Computed values

crystal & space group & method & result \\
\hline
CaLa$_2$Ni$_4$Ga$_2$ & C2/m & r2SCAN & elastic constant (C11) 104 GPa; elastic constant (C12) 59.0 GPa; elastic constant (C13) 59.5 GPa; elastic constant (C22) 143 GPa; elastic constant (C23) 64.5 GPa; elastic constant (C33) 126 GPa \\
CoIrGe4 & P4/mmm & r2SCAN & elastic constant (C11) 193 GPa; elastic constant (C12) 107 GPa; elastic constant (C13) 131 GPa; elastic constant (C33) 204 GPa; elastic constant (C44) 35.8 GPa; elastic constant (C66) 30.2 GPa \\
Ta$_2$Ni$_3$S$_8$ & Pbam & r2SCAN & elastic constant (C44) 21.8 GPa; elastic constant (C55) 25.8 GPa; elastic constant (C66) 38.7 GPa \\
Sn$_2$B$_2$O$_5$ & P1 & r2SCAN & elastic constant (C45) -8.7 GPa; elastic constant (C46) 14.2 GPa; elastic constant (C56) 2.6 GPa \\